* Ag2MgSbS4 (I-4): r2SCAN+rVV10 bare plasma frequency ω_pl 0.90 eV, v_F,rms 1.63 ×10⁵ m/s, ρλ 122 ×10⁻¹⁶ Ω m², minimum unscreened plasma frequency 0.69 eV, maximum plasma frequency 0.98 eV, ρλ product along the best axis 99.6 ×10⁻¹⁶ Ω m²
* rhombohedral La3Rh8Bi (R3m): DFT-r2SCAN atomic volume 18.6 Å³/atom